CH3NHCH2CH2(a) → CH3NHCH2CH(a) + H(a) on the Ni(111) facet by harmonic transition-state theory on RPBE//rev-vdW-DF2 => log10 of the forward rate constant in s⁻¹ (200 °C) 7.5, log10 of the forward rate constant in s⁻¹ (300 °C) 8.5, log10 of the forward rate constant in s⁻¹ (400 °C) 9.2, log10 of the backward rate constant in s⁻¹ (300 °C, per site at unit coverages) 7.7
MoO(HCl)(NH)* → MoO(NH)* + HCl* on the Mo/N-terminated β-Mo2N(001) surface by harmonic transition-state theory on optB88-vdW//rev-vdW-DF2 (remark: the same calculation in rev-vdW-DF2 missed its lab check on barriers; the barrier may be far too high, as the path may not begin at the reactant's lowest pose; only an estimate, as no saddle converged) => log10 of the forward rate constant in s⁻¹ (200 °C) 2.7, log10 of the forward rate constant in s⁻¹ (300 °C) 4.4, log10 of the forward rate constant in s⁻¹ (400 °C) 5.6, log10 of the backward rate constant in s⁻¹ (300 °C, per site at unit coverages) 3.0
reaction MoH2Cp2* → MoH2(cyclo[CCHCHCHCH])(Cp)* + H* on Si-terminated Mo5Si3(110) by harmonic transition-state theory on rev-vdW-DF2 (remark: this method missed its lab check on barriers; the saddle has no imaginary mode on a rigid slab) => log10 of the forward rate constant in s⁻¹ (200 °C) 5.7, log10 of the forward rate constant in s⁻¹ (300 °C) 6.9, log10 of the forward rate constant in s⁻¹ (400 °C) 7.7, log10 of the backward rate constant in s⁻¹ (300 °C, per site at unit coverages) -2.0, log10 of the reaction probability per collision from the gas (300 °C) 0.0
the reaction Ta(NH3)Cl* → Ta(HCl)(NH2)* on N-terminated ε-TaN(10-11) by harmonic transition-state theory on RPBE//rev-vdW-DF2 (remark: only an estimate, as no saddle converged) => log10 of the forward rate constant in s⁻¹ (200 °C) -4.3, log10 of the forward rate constant in s⁻¹ (300 °C) -1.4, log10 of the forward rate constant in s⁻¹ (400 °C) 0.7, log10 of the backward rate constant in s⁻¹ (300 °C) 12.5
NH3(a) → NH2(a) + H(a) on the Pt(111) facet by harmonic transition-state theory on RPBE//rev-vdW-DF2 => log10 of the forward rate constant in s⁻¹ (200 °C) -0.6, log10 of the forward rate constant in s⁻¹ (300 °C) 1.7, log10 of the forward rate constant in s⁻¹ (400 °C) 3.3, log10 of the backward rate constant in s⁻¹ (300 °C, per site at unit coverages) 8.1, log10 of the reaction probability per collision from the gas (300 °C) -9.1
the reaction AlI* → Al* + I* on Al-terminated θ-CuAl2(001) by harmonic transition-state theory on optB88-vdW//rev-vdW-DF2 (remark: the same calculation in rev-vdW-DF2 missed its lab check on barriers) => log10 of the forward rate constant in s⁻¹ (200 °C) 11.6, log10 of the forward rate constant in s⁻¹ (300 °C) 11.7, log10 of the forward rate constant in s⁻¹ (400 °C) 11.7, log10 of the backward rate constant in s⁻¹ (300 °C, per site at unit coverages) 10.0, log10 of the reaction probability per collision from the gas (300 °C) 0.0
surface reaction Al(CH3)3Cl_ads → Al(CH3)2Cl_ads + CH3_ads over W(110) by harmonic transition-state theory on rev-vdW-DF2 (remark: this method missed its lab check on barriers; a bond is so stretched that an adsorbate may be little more than its pieces; the barrier may be far too high, as the path may not begin at the reactant's lowest pose; the path may not begin at the reactant's pose) => log10 of the forward rate constant in s⁻¹ (200 °C) -2.5, log10 of the forward rate constant in s⁻¹ (300 °C) 0.4, log10 of the forward rate constant in s⁻¹ (400 °C) 2.5
surface decomposition of CH3CH(CH3)N* to CH3C(CH3)N* + H* on the Si termination of NiSi2(111) by harmonic transition-state theory on r2SCAN+rVV10//rev-vdW-DF2 (remark: the same calculation in rev-vdW-DF2 missed its lab check on barriers) => log10 of the forward rate constant in s⁻¹ (200 °C) 10.6, log10 of the forward rate constant in s⁻¹ (300 °C) 11.1, log10 of the forward rate constant in s⁻¹ (400 °C) 11.5, log10 of the backward rate constant in s⁻¹ (300 °C, per site at unit coverages) 3.3
Mo(C6H6)2* → Mo(C6H6)* + C6H6* on NH/Mo(110) (NH precoverage = 4.6 nm⁻²), 1.75 nm² cell by harmonic transition-state theory on r2SCAN+rVV10//rev-vdW-DF2 (remark: the same calculation in rev-vdW-DF2 missed its lab check on clean surfaces' barriers; the saddle is mainly another motion than the bond's breaking; may be too fast, as any rise to the separated fragments isn't counted) => log10 of the forward rate constant in s⁻¹ (200 °C) 0.3, log10 of the forward rate constant in s⁻¹ (300 °C) 2.5, log10 of the forward rate constant in s⁻¹ (400 °C) 4.0
CH3CHO* -> CH3CO* + H* on IrSi(011) with Si termination, in the b < a < c setting by harmonic transition-state theory on r2SCAN+rVV10//rev-vdW-DF2 (remark: the same calculation in rev-vdW-DF2 missed its lab check on barriers) => log10 of the forward rate constant in s⁻¹ (200 °C) 7.9, log10 of the forward rate constant in s⁻¹ (300 °C) 8.8, log10 of the forward rate constant in s⁻¹ (400 °C) 9.4, log10 of the backward rate constant in s⁻¹ (300 °C, per site at unit coverages) 5.4, log10 of the reaction probability per collision from the gas (300 °C) 0.0
CH3N(CH3)CH2CHN(CH3)CH3(a) → CH3N(CH3)CH2CN(CH3)CH3(a) + H(a) on NiAl(110)-Al/Ni by harmonic transition-state theory on optB88-vdW//rev-vdW-DF2 (remark: the same calculation in rev-vdW-DF2 missed its lab check on barriers) => log10 of the forward rate constant in s⁻¹ (200 °C) 4.2, log10 of the forward rate constant in s⁻¹ (300 °C) 5.8, log10 of the forward rate constant in s⁻¹ (400 °C) 6.9, log10 of the backward rate constant in s⁻¹ (300 °C, per site at unit coverages) 6.9
CH3CH2C(a) → CH3CHC(a) + H(a) on NiSi(111)-Ni/Si by harmonic transition-state theory on rev-vdW-DF2 (remark: this method missed its lab check on barriers) => log10 of the forward rate constant in s⁻¹ (200 °C) 6.2, log10 of the forward rate constant in s⁻¹ (300 °C) 7.3, log10 of the forward rate constant in s⁻¹ (400 °C) 8.1, log10 of the backward rate constant in s⁻¹ (300 °C, per site at unit coverages) 4.7
reaction MoF6* + H* → MoF5* + HF* on Si-terminated tetragonal MoSi2(112) precovered with 7.3 H per nm², 1.24 nm² cell by harmonic transition-state theory on RPBE//rev-vdW-DF2 (remark: the surface itself rearranges; the layer rearranges into a higher form than its reference, and a lower one may exist; a ligand has nearly left the adsorbed molecule; a lower path, on which other bonds change too, may exist; may be too fast, as any rise to the separated fragments isn't counted) => log10 of the forward rate constant in s⁻¹ (200 °C, per site at unit coverages) -6.7, log10 of the forward rate constant in s⁻¹ (300 °C, per site at unit coverages) -3.1, log10 of the forward rate constant in s⁻¹ (400 °C, per site at unit coverages) -0.6
the reaction Ta(C2H4)F4* → TaF4* + C2H4* on Al-terminated Al3Ta(110) by harmonic transition-state theory on rev-vdW-DF2 (remark: this method missed its lab check on barriers) => log10 of the forward rate constant in s⁻¹ (200 °C) 4.2, log10 of the forward rate constant in s⁻¹ (300 °C) 6.0, log10 of the forward rate constant in s⁻¹ (400 °C) 7.2, log10 of the backward rate constant in s⁻¹ (300 °C, per site at unit coverages) 8.3
decomposition of adsorbed CH2C(C)O to adsorbed CH2CO and adsorbed atomic carbon on the Ru(10-15) surface by harmonic transition-state theory on r2SCAN+rVV10//rev-vdW-DF2 (remark: the same calculation in rev-vdW-DF2 missed its lab check on barriers) => log10 of the forward rate constant in s⁻¹ (200 °C) -1.9, log10 of the forward rate constant in s⁻¹ (300 °C) 0.9, log10 of the forward rate constant in s⁻¹ (400 °C) 2.8, log10 of the backward rate constant in s⁻¹ (300 °C, per site at unit coverages) 4.4
Co(CO)(NO)(ads) → Co(CO)(ads) + NO(ads) on mixed-terminated (Al/Co) CoAl(110) by harmonic transition-state theory on r2SCAN+rVV10//rev-vdW-DF2 (remark: the same calculation in rev-vdW-DF2 missed its lab check on barriers; the energy of spin polarization is rev-vdW-DF2's; the saddle has no imaginary mode on a rigid slab; may be too high, as its change with spin is borrowed; the slab's lower magnetic state isn't used) => log10 of the forward rate constant in s⁻¹ (200 °C) 6.3, log10 of the forward rate constant in s⁻¹ (300 °C) 7.5, log10 of the forward rate constant in s⁻¹ (400 °C) 8.3, log10 of the backward rate constant in s⁻¹ (300 °C, per site at unit coverages) 11.4
the reaction Al(CH3)3Br* → Al(CH3)2Br* + CH3* on Al-terminated Al3Ti(110) by harmonic transition-state theory on r2SCAN+rVV10//rev-vdW-DF2 (remark: the same calculation in rev-vdW-DF2 missed its lab check on barriers; only an estimate, as no saddle converged; further bonds break past the saddle) => log10 of the forward rate constant in s⁻¹ (200 °C) 8.6, log10 of the forward rate constant in s⁻¹ (300 °C) 9.3, log10 of the forward rate constant in s⁻¹ (400 °C) 9.8
CH3C(CH3)OH(a) → CH3C(CH3)O(a) + H(a) on the Ir(111) facet by harmonic transition-state theory on r2SCAN+rVV10//rev-vdW-DF2 (remark: the same calculation in rev-vdW-DF2 missed its lab check on barriers) => log10 of the forward rate constant in s⁻¹ (200 °C) 6.5, log10 of the forward rate constant in s⁻¹ (300 °C) 7.6, log10 of the forward rate constant in s⁻¹ (400 °C) 8.4, log10 of the backward rate constant in s⁻¹ (300 °C, per site at unit coverages) 5.7
reaction Ru(EtCp)2* → Ru(cyclo[C(CHCH3)CHCHCHCH])(EtCp)* + H* on Ru/Si-terminated CsCl-type RuSi(110) by harmonic transition-state theory on rev-vdW-DF2 (remark: this method missed its lab check on barriers) => log10 of the forward rate constant in s⁻¹ (200 °C) 4.8, log10 of the forward rate constant in s⁻¹ (300 °C) 6.1, log10 of the forward rate constant in s⁻¹ (400 °C) 7.0, log10 of the backward rate constant in s⁻¹ (300 °C, per site at unit coverages) 7.2, log10 of the reaction probability per collision from the gas (300 °C) -3.9
reaction Al(CH3CH(CH3)O)(N(CH3)2)2* → Al(CH3CH(CH3)O)(N(CH3)2)* + N(CH3)2* on Al-terminated γ-TiAl(110) by harmonic transition-state theory on RPBE//rev-vdW-DF2 => log10 of the forward rate constant in s⁻¹ (200 °C) 8.9, log10 of the forward rate constant in s⁻¹ (300 °C) 9.8, log10 of the forward rate constant in s⁻¹ (400 °C) 10.5, log10 of the backward rate constant in s⁻¹ (300 °C, per site at unit coverages) 7.5, log10 of the reaction probability per collision from the gas (300 °C) -1.3
N2H4* → NH2NH* + H* on Rh(111) precovered with 6.0 Cl/nm², 1.01 nm² cell by harmonic transition-state theory on r2SCAN+rVV10//rev-vdW-DF2 (remark: the same calculation in rev-vdW-DF2 missed its lab check on clean surfaces' barriers; the slab's lower magnetic state isn't used) => log10 of the forward rate constant in s⁻¹ (200 °C) 1.8, log10 of the forward rate constant in s⁻¹ (300 °C) 3.9, log10 of the forward rate constant in s⁻¹ (400 °C) 5.3, log10 of the backward rate constant in s⁻¹ (300 °C, per site at unit coverages) 5.0
Rh(C2H4)* → Rh* + C2H4* step on aluminum/rhodium-terminated RhAl(110) by harmonic transition-state theory on RPBE//rev-vdW-DF2 => log10 of the forward rate constant in s⁻¹ (200 °C) 3.2, log10 of the forward rate constant in s⁻¹ (300 °C) 4.8, log10 of the forward rate constant in s⁻¹ (400 °C) 5.8, log10 of the backward rate constant in s⁻¹ (300 °C, per site at unit coverages) 8.6
surface reaction CCC_ads → C2_ads + C_ads at the Si-terminated (111) surface of CoSi2 by harmonic transition-state theory on RPBE//rev-vdW-DF2 (remark: the surface itself rearranges) => log10 of the forward rate constant in s⁻¹ (200 °C) 3.8, log10 of the forward rate constant in s⁻¹ (300 °C) 5.5, log10 of the forward rate constant in s⁻¹ (400 °C) 6.6, log10 of the backward rate constant in s⁻¹ (300 °C, per site at unit coverages) 9.9
surface reaction Nb(N(CH3)2)(ads) → Nb(ads) + N(CH3)2(ads) on NbSi2(10-12) (Si termination) by harmonic transition-state theory on rev-vdW-DF2 (remark: this method missed its lab check on barriers) => log10 of the forward rate constant in s⁻¹ (200 °C) 0.4, log10 of the forward rate constant in s⁻¹ (300 °C) 2.4, log10 of the forward rate constant in s⁻¹ (400 °C) 3.8
CH3N(C)CHCH(O)N(CH)CH3(a) → CH3N(C)CH(O)CHN(C)CH3(a) + H(a) on the Co(0001) facet by harmonic transition-state theory on rev-vdW-DF2 (remark: this method missed its lab check on barriers) => log10 of the forward rate constant in s⁻¹ (200 °C) 12.3, log10 of the forward rate constant in s⁻¹ (300 °C) 12.5, log10 of the forward rate constant in s⁻¹ (400 °C) 12.6, log10 of the backward rate constant in s⁻¹ (300 °C, per site at unit coverages) 6.5
the reaction SiI3* → SiI2* + I* on Cu(111) by harmonic transition-state theory on RPBE//rev-vdW-DF2 (remark: the path may rise further; only an estimate, as no saddle converged; further bonds break past the saddle) => log10 of the forward rate constant in s⁻¹ (200 °C) 12.2, log10 of the forward rate constant in s⁻¹ (300 °C) 12.2, log10 of the forward rate constant in s⁻¹ (400 °C) 12.2, log10 of the backward rate constant in s⁻¹ (300 °C, per site at unit coverages) 8.3
SiHF* -> SiF* + H* on δ-Ni2Si(100) with Ni termination, in the b < a < c setting by harmonic transition-state theory on rev-vdW-DF2 (remark: this method missed its lab check on barriers) => log10 of the forward rate constant in s⁻¹ (200 °C) 11.3, log10 of the forward rate constant in s⁻¹ (300 °C) 11.7, log10 of the forward rate constant in s⁻¹ (400 °C) 12.0, log10 of the backward rate constant in s⁻¹ (300 °C, per site at unit coverages) 12.5
Ru(C2H4)F4* → RuF4* + C2H4* on Al-terminated RuAl(100) by harmonic transition-state theory on RPBE//rev-vdW-DF2 (remark: only an estimate, as no saddle converged) => log10 of the forward rate constant in s⁻¹ (200 °C) 7.0, log10 of the forward rate constant in s⁻¹ (300 °C) 8.4, log10 of the forward rate constant in s⁻¹ (400 °C) 9.5, log10 of the backward rate constant in s⁻¹ (300 °C, per site at unit coverages) 9.8
Pt(CH2CHCH2)* -> Pt(CH2CHCH)* + H* on PtSi(011) with Si termination, in the b < a < c setting by harmonic transition-state theory on r2SCAN+rVV10//rev-vdW-DF2 (remark: the same calculation in rev-vdW-DF2 missed its lab check on barriers; the barrier may be too low, as DFT didn't follow the whole path) => log10 of the forward rate constant in s⁻¹ (200 °C) 2.5, log10 of the forward rate constant in s⁻¹ (300 °C) 4.3, log10 of the forward rate constant in s⁻¹ (400 °C) 5.6, log10 of the backward rate constant in s⁻¹ (300 °C, per site at unit coverages) 2.1
dissociation step Ti(CH2)Cl3(a) → TiCl3(a) + CH2(a) on the Si-terminated C49-TiSi2(021) slab (bulk cell with a < c < b) by harmonic transition-state theory on r2SCAN+rVV10//rev-vdW-DF2 (remark: the same calculation in rev-vdW-DF2 missed its lab check on barriers) => log10 of the forward rate constant in s⁻¹ (200 °C) 8.2, log10 of the forward rate constant in s⁻¹ (300 °C) 9.0, log10 of the forward rate constant in s⁻¹ (400 °C) 9.5
reaction Ti(NH3)CpCl2* → Ti(HCl)(NH2)CpCl* on N/Ti-terminated TiN(100) by harmonic transition-state theory on optB88-vdW//rev-vdW-DF2 (remark: the same calculation in rev-vdW-DF2 missed its lab check on barriers; only an estimate, as no saddle converged) => log10 of the forward rate constant in s⁻¹ (200 °C) -13.5, log10 of the forward rate constant in s⁻¹ (300 °C) -8.7, log10 of the forward rate constant in s⁻¹ (400 °C) -5.3
reaction CH3C* → CH3* + C* on Si-terminated TiSi(210) (axes b < c < a) by harmonic transition-state theory on r2SCAN+rVV10//rev-vdW-DF2 (remark: the same calculation in rev-vdW-DF2 missed its lab check on barriers) => log10 of the forward rate constant in s⁻¹ (200 °C) -9.5, log10 of the forward rate constant in s⁻¹ (300 °C) -5.4, log10 of the forward rate constant in s⁻¹ (400 °C) -2.5